Computed values

Calculations on the (110) surface of Sc3MnNi2 (P4/mmm) (4.4 Å film) with DFT-HSE06 yield a total magnetic moment per atom of 0.53 μ_B/atom.
Calculations on the (100) surface of TaFe2Pt (I-4m2) (7.4 Å film) with HSEsol yield a total magnetic moment per atom of 1.28 μ_B/atom.